Q: What does MS-PBEl give for Cu4Sc3 in I4/mmm, #139 (remark: doubtful: it includes the strain energy of another functional's geometry)?
A: The formation energy is -0.19 eV per atom.

Task: estimate the DFT (r2SCAN) result for Al2BInP4 in Cm, #8.
Answer: formation energy -0.34 eV per atom

Q: What does DFT (r2SCAN) give for BaLa2Pt in R-3m?
A: The formation energy is -0.59 eV per atom.

Task: estimate the DFT (r2SCAN) result for Cu5PtTaTi in Pmm2, #25.
Answer: formation energy -0.04 eV per atom

Task: estimate the DFT (LDA) result for CuNi2Ti5 in P4_2/mmc, #131 (remark: doubtful: it includes the strain energy of another functional's geometry).
Answer: formation energy -0.14 eV per atom

Task: estimate the SevenNet-l3i5 (machine-learned potential) result for CoFeMnNi in I-4m2, #119.
Answer: formation energy -0.05 eV per atom

Task: estimate the MS2 result for CdK2Sb2Sr in P-4m2, #115.
Answer: formation energy -0.60 eV per atom

Q: What does HSE06+D3(BJ) give for WMo3S4Te4 in P-6m2 (remark: doubtful: it includes the strain energy of another functional's geometry)?
A: The formation energy is -0.58 eV per atom.

Q: What does hybrid DFT (HSE06) give for Co2Si4VW2 in P3m1, #156?
A: The formation energy is 0.03 eV per atom.

Q: What does DFT (r2SCAN) give for CoPt6Ni5 in Cmmm (remark: doubtful: it includes the strain energy of another functional's geometry)?
A: The formation energy is -0.13 eV per atom.

Q: What does DFT (r2SCAN) give for Co5PtNi2 in I4/mmm?
A: The formation energy is -0.04 eV per atom.

Q: What does MACE-MPA-0 (machine-learned potential) give for Y2SbTe in Imma?
A: The formation energy is -1.30 eV per atom.

Q: What does revTPSS give for BaO6Ta4 in P4/mmm, #123 (remark: doubtful: it includes the strain energy of another functional's geometry)?
A: The formation energy is -2.45 eV per atom.

Q: What does WC give for Ga5PtRu4 in P4/mmm, #123?
A: The formation energy is -0.35 eV per atom.

Q: What does SevenNet-0 (machine-learned potential) give for MgBeHg4Se6 in P3m1?
A: The formation energy is -0.41 eV per atom.

Task: estimate the vdW-DF2 result for HfS2Se2Sn in P2/m, #10.
Answer: formation energy -0.92 eV per atom